orthorhombic Al3BP3As (space group Pmm2) by mBEEF => conduction-band effective mass 0.33 mₑ
SrZrP2O8 (space group P-3m1) by SCAN => conduction-band effective mass 0.82 mₑ
monoclinic B3PAsSb (space group Cm) by r2SCAN meta-GGA => conduction-band effective mass 0.29 mₑ
monoclinic Li2Ga2SSe3 (space group C2) by HSE06 hybrid DFT => conduction-band effective mass 0.28 mₑ
monoclinic Mg2ZrO4 (space group C2/m) by GGA-PBEsol => conduction-band effective mass 0.73 mₑ
Mg2SnSiO6 (space group C2/m) by GGA-PBEsol => conduction-band effective mass 0.32 mₑ
ZnIn4P4Se (space group R3m) by GGA-PBEsol => conduction-band effective mass 0.05 mₑ
monoclinic Li2Au2SnPbO4 (space group C2) by r2SCAN meta-GGA => conduction-band effective mass 0.41 mₑ
K2MgTe2 (space group Ibam) by GGA-PBEsol => conduction-band effective mass 0.23 mₑ
BaMgO2 (space group P4/nmm) by MS2 => conduction-band effective mass 0.51 mₑ
CuAl2AsTe2 (space group I-4m2) by TASK => conduction-band effective mass 0.31 mₑ
tetragonal PtZnSi4N4 (space group P42/mcm) by r²SCAN+rVV10 => conduction-band effective mass 1.25 mₑ
tetragonal Mn3ReGa4Si4 (space group I4mm) by SOGGA11 (remark: doubtful: the gap is so narrow that the bands may be inverted) => conduction-band effective mass 1.04 mₑ
trigonal MgZn3Se4 (space group P3m1) by MS1 => conduction-band effective mass 0.14 mₑ
monoclinic BaAgBiS3 (space group P21/m) by r2SCAN meta-GGA => conduction-band effective mass 0.40 mₑ
tetragonal KNaRb2Se2 (space group P4mm) by r2SCAN meta-GGA => conduction-band effective mass 0.30 mₑ